DFT results

MgSr$_{2}$SbAs (Cmc2$_{1}$), T = 300 K | r2SCAN+rVV10 | median phonon mean free path for heat conduction 28 nm | median group velocity of heat-carrying phonons 1.9 km s⁻¹ | median lifetime of heat-carrying phonons 13 ps